[r²SCAN molecular dynamics] clean Si(100)-p(2×2) (buckled dimers) + 10.2 Cl/nm², one impact of a neutral 15 eV Ar atom, incident along the normal, aimed at a point 0.1 Å from the highest Si atom, on a line that passes 1.85 Å from Cl 1.0 Å above the top and 0.10 Å from Si at the top, slab at 0 K, depths below the host's highest atom, negative above it (remark: one trajectory, not a mean): kinetic energy of the slab (at 1.3 fs) = 0.00 eV, kinetic energy of the slab (at 8.9 fs) = 0.00 eV, kinetic energy of the slab (at 16.7 fs) = 0.01 eV, kinetic energy of the slab (at 24.9 fs) = 0.29 eV, kinetic energy of the slab (at 35.9 fs) = 3.23 eV, kinetic energy of the slab (at 38.4 fs) = 4.51 eV
[r²SCAN molecular dynamics] CH3-functionalized amorphous SiO2 (4.1 Si-CH3 per nm²), one impact of a neutral 25 eV Ar atom, incident along the normal, aimed at a point 0.1 Å from the middle of the widest gap between the top atoms, on a line that passes 1.83 Å from O 1.7 Å below the top and 1.53 Å from O 2.5 Å below the top, slab at 0 K, depths below the host's highest atom, negative above it (remark: the total energy wasn't well conserved; one trajectory, not a mean; a learned potential made the glass): kinetic energy of the slab (at 1.2 fs) = 0.00 eV, kinetic energy of the slab (at 7.1 fs) = 0.00 eV, kinetic energy of the slab (at 13 fs) = 0.01 eV, kinetic energy of the slab (at 19 fs) = 0.04 eV, kinetic energy of the slab (at 25.2 fs) = 0.25 eV, kinetic energy of the slab (at 31.7 fs) = 1.13 eV
[r²SCAN molecular dynamics] fluorinated monoclinic HfO2(-111) surface with 18.3 F atoms per nm², one impact of a neutral 50 eV Ar atom, incident at 75° from the normal, on a line that passes 1.62 Å from F 0.6 Å above the top and 1.93 Å from F 1.8 Å above the top, slab at 0 K, depths below the host's highest atom, negative above it (remark: one trajectory, not a mean): kinetic energy of the slab (at 25.9 fs) = 0.01 eV, kinetic energy of the slab (at 30.1 fs) = 0.03 eV, kinetic energy of the slab (at 51.8 fs) = 1.43 eV, kinetic energy of the slab (at 70.3 fs) = 3.90 eV, kinetic energy of the slab (at 88.8 fs) = 6.83 eV, kinetic energy of the slab (at 113 fs) = 5.57 eV
[r²SCAN molecular dynamics] (111) face of copper, initially clean, with 9.1 Cl per nm² added, one impact of a neutral 25 eV Ar atom, incident along the normal, aimed at a point 0.1 Å from the highest Cu atom, on a line that passes 1.83 Å from Cl 1.6 Å above the top and 1.97 Å from Cl 1.6 Å above the top, slab at 0 K, depths below the host's highest atom, negative above it (remark: one trajectory, not a mean): kinetic energy of the slab (at 529.1 fs) = 5.03 eV